Simulation summary

We ran PBEsol on r2SCAN geometries on interstitial Al in amorphous Ta40W35Si25 (atom relaxed after insertion at the largest voids, unweighted mean over sites) (remark: the same calculation in r2SCAN missed its lab check; a learned potential made the glass; some hops end in hardly any well; other atoms move most in some hops; some hops don't start from their lowest state; an estimate, as the glass settled further at some sites; the glass settled further at some sites; single hops understate the barrier to diffusion) and found that its dissolution energy at the saddle point of the lowest-barrier hop, relative to bulk Al is 1.82 eV. We ran HSE06 on Be on Nb's site in B-Nb2O5 (C2/c) (remark: a charge may not be stable; the host's gap is unsure) and found that its (+3/+2) thermodynamic transition level above the valence band edge is 1.11 eV, its (+3/+2) thermodynamic transition level below the conduction band edge is 2.97 eV, its (+2/+1) thermodynamic transition level above the valence band edge is 1.22 eV, its (+2/+1) thermodynamic transition level below the conduction band edge is 2.86 eV, its (+1/0) thermodynamic transition level above the valence band edge is 1.27 eV and its (+1/0) thermodynamic transition level below the conduction band edge is 2.81 eV. We ran HSE06 ΔSCF on r2SCAN+rVV10 geometries on a C atom (in C2H6OSSb; bonded to 2 H, O and C) of the adsorbed product of the step O-Sb(OEt)2* + H2S → O-Sb(OEt)(SH)* + EtOH (earlier: Sb(OEt)3 binds at O-H and loses OEt as EtOH) on (101)-oriented α-cristobalite SiO2 with a single-silanol surface concentration of 4.9 × 10¹⁴ cm⁻² (θ = 0.61 nm⁻²) (remark: not checked against measurements; the product may have lower forms; less sure, as electrons probably drifted into a level that the hole pulls down) and found that its core-level C 1s binding-energy shift (relative to C bonded to 2 H, O and C in gaseous Sb(OEt)3) is 0.22 eV. We ran r2SCAN on HSE06 geometries on Mg on Ga's site next to Zn on Ga's site in zinc-blende GaP (F-43m) (charge -1, spin 1/2, about Cs symmetry, nucleus: P with 2 Ga at 2.32 Å, 1 Zn at 2.36 Å and 1 Mg at 2.52 Å, with the most spin) (remark: probably depends on the cell's size) and found that its N↑ − N↓ in the atom's Voronoi cell is 0.235 electrons. When an F atom (in C5HF6O2; bonded to C; F-C 1.34 Å; one of 3 alike) of reacted hexafluoroacetylacetone (enol) (split into C5HF6O2 (on Ga and N) and H (on N)) on bare GaN(10-10) (coverage 1.01 per nm²) is calculated with r2SCAN+rVV10 (remark: other products may be lower), the height along the surface normal, measured from the adsorbate-free slab's topmost heavy atom is 2.4 Å. When the reaction AlCl3 → AlCl2* + Cl* (dissociative adsorption) on clean Si(100) with a buckled-dimer p(2×2) reconstruction (1.18 nm² surface cell) is calculated with r2SCAN+rVV10 (remark: its k-points omit Γ, so the gap may be too wide), the highest occupied level of the slab relative to the vacuum level before the reaction is -5.35 eV and the lowest unoccupied energy level of the starting slab with respect to vacuum is -4.90 eV. We ran HSE06 on r2SCAN geometries on a Zn atom (bonded to 4 O; 3.54 Å from the defect) at an O vacancy (charge 0; the missing O was bonded to 1 In and 3 Zn; nearest metals Zn at 1.7 Å, Zn at 1.9 Å, Zn at 2.0 Å, In at 2.6 Å and Zn at 3.1 Å) in amorphous In-Zn-O with In:Zn = 1:5 (remark: such values missed their lab check; a learned potential made the glass; it may ionize in a larger cell) and found that its ⁶⁷Zn quadrupolar coupling constant C_Q is 23.9 MHz. We ran HSE06 on Sn_Ga near the a-HfO2/a-InGa3Zn2O8 interface (distance to interface 2 = 0.4 Å, in a-InGa3Zn2O8, O coordination number 4) (remark: one site in one model) and found that its total spin magnetization in charge state +1 is 0.00 μB, its minimum bond length at the Sn atom (Sn–O bond), charge state +1 is 1.961 Å and its intrinsic atomic orbital (IAO) partial charge of Sn in charge state +1 is 1.74 e. When a surface O atom (bonded to 3 Hf, and to Al of the adsorbate; 3.1 Å below the adsorbate-free surface's top heavy atom) beside intact adsorbed AlMe2Cl on amorphous HfO2 with 6.7 F atoms/nm² (θ = 0.84 nm⁻²) is calculated with HSE06 ΔSCF on r2SCAN+rVV10 geometries (remark: its lab check passed, but had no case like this; one small patch, and a learned potential made the glass; the surface is metastable, as it has a lower form), the BE(O 1s) relative to E_vac of the surface prior to adsorption (single-line experimental calibration) is 536.65 eV and the O 1s binding energy shift relative to the substrate peak is 1.03 eV. We ran r2SCAN+rVV10 on Hf0.5Zr0.5O2 in the polar orthorhombic Pca2_1 phase (epitaxial constraint: polar phase (101), biaxial strain -2%, orientation of lowest energy for this phase, 1 SQS, Hf16Zr16O64) and found that its effective coordination of Hf atoms is 6.8, its d_mean(Hf), bond length is 2.119 Å, its effective coordination of Zr atoms is 6.8, its d_mean(Zr), bond length is 2.131 Å, its effective coordination of O atoms is 3.4 and its d_mean(O), bond length is 2.123 Å. We ran rev-vdW-DF2//r2SCAN+rVV10 on GaMe3 adsorbed on β-Si3N4(0001) with 6.0 Cl and 6.0 NH per nm² (coverage 0.67 per nm², reacted: split into GaC2H6Cl (with Cl from the surface, unbound) and CH3 (on Si), 1 Ga-C bond opened) (remark: not checked against measurements; other products may be lower) and found that its reaction energy for chemisorption from the gas, with reaction at the surface (negative = exothermic) is -0.96 eV. We ran r²SCAN on Mo in an interstitial position (Mo_i) in wurtzite BeO (at the lowest point of the migration energy curve) (remark: not checked against measurements) and found that its relaxation volume (charge state +2, electron reservoir at the VBM) is 24.1 Å³ and its Ω_rel for q = +2 with EF at the conduction-band minimum is 39.9 Å³. We ran HSE06 on interstitial Si near the interface of SiO2 on Si3N4 (2.3 Å into the amorphous Si3N4 from interface 1, bonded to 2 N at charge +2, bonded to 1 N + 3 Si at charge -2, Fermi level at the VBM of amorphous Si3N4, against Si) (remark: one site in one model; includes a wider rearrangement of the stack; the defect moves or rebonds away from this site; not converged with the cell's size; not checked against measurements) and found that its defect formation energy in charge state -2 is 8.63 eV. We ran r2SCAN+rVV10 on a single W adatom on the Al(111) surface whose outermost layer is one-quarter Si (remark: not checked against measurements; a lower route may have been missed; the adatom is metastable, as it's lower once it enters or rearranges the surface; it may sink or react before it hops; the added element's arrangement is assumed) and found that its adatom migration barrier for hopping in the most favourable direction is 1.264 eV and its exchange diffusion barrier with a surface atom is 0.110 eV. When an In atom (bonded to 5 O; 3.87 Å from the defect) at an O vacancy with one H 3.7 Å away (charge -1; as H on metal; the missing O was bonded to 1 In and 2 Zn; the metals nearest to the vacant site are Zn at 1.7 Å, In at 1.8 Å, Zn at 1.8 Å, Zn at 3.0 Å and In at 3.4 Å) in amorphous In-Zn-O with In:Zn = 2:1 is calculated with r²SCAN (remark: not checked against measurements; a learned potential made the glass; it may ionize in a larger cell; metals trap two of the electrons, and in HSE06 such forms are almost never as stable as charge +1; without the cell's charged background, about 0.2 eV higher per unit of positive charge; with the core hole its sign may differ), the initial-state chemical shift of the In 1s binding energy from its mean in the defect-free film is 0.31 eV and the initial-state contribution to the In 1s binding energy shift, referenced to the same atom with no defect present is -0.06 eV. We ran harmonic transition-state theory on RPBE//rev-vdW-DF2 on Rh(Me-amd)(CO)2* → Rh(CH3NC(CH3)NCH2)(CO)2* + H* on Rh(111) with 10.2 O nm⁻² preadsorbed (1.57 nm² cell, Me-amd: N,N'-dimethylacetamidinate) (remark: any barrier to entering the layer is left out; may be too fast, as any rise to the separated fragments isn't counted) and found that its log10(sr) at 300 °C, with sr the reactive sticking coefficient without blocking by the layer is -18.3.